First-principles data

* Tl4Dy3TmS8 (space group R-3m): r2SCAN+rVV10 CBM effective mass 0.95 mₑ
* LaHfIr2Al (space group I-4m2): r2SCAN calculated energy gap including spin-orbit interaction 0.00 eV
* Ta4Ti2C3As3 (space group C2/c, no. 15): r2SCAN average Ti Bader charge 1.56 e, average Ta Bader charge 1.64 e, average C Bader charge -2.01 e, average As Bader charge -1.21 e
* Li6Zn3B4O12 (space group P-1, no. 2): r2SCAN shear modulus G 38.5 GPa, elastic modulus 100 GPa, Poisson coefficient 0.30, mass per unit volume 3.16 g/cm^3, bulk modulus B 73.2 GPa, universal elastic anisotropy index 2.1
* Ti2InSb3 (titanium indium antimonide) (space group P-4m2, no. 115): HSE06 maximum magnitude of the atomic-sphere moment μ(Ti) 0.55 Bohr magnetons
* Rb2C3O3N3H (space group Cmcm, no. 63): r2SCAN minimum nitrogen–hydrogen bond distance d_min 1.02 Å, minimum carbon–oxygen bond distance d_min 1.26 Å, minimum carbon–nitrogen bond distance d_min 1.34 Å, minimum rubidium–oxygen bond distance d_min 2.94 Å
* Eu3LiSiO4Cl3 (space group Pmna, no. 53): r2SCAN splitting between the top valence band and the next same-spin band 0.00 eV
* Ta10Ge6C (space group P-31m, no. 162): r2SCAN (remark: metallic, and in good metals electrons carry most of the heat) Pugh's ratio B/G 1.94, longitudinal sound velocity vL 5.13 km s⁻¹, transverse sound velocity 2.84 km s⁻¹, average sound speed v_avg 3.16 km s⁻¹, Debye characteristic temperature 376 K, minimum lattice thermal conductivity 0.96 W/m-K